We ran r2SCAN on a neutral missing O atom (site 2 of 4) in NbTaAl2O8 [C2, No. 5] (24 atoms per supercell) and found that its mean outward shift of the defect site's first shell of neighbours is -0.061 Å and its largest shift of a host atom is 0.334 Å.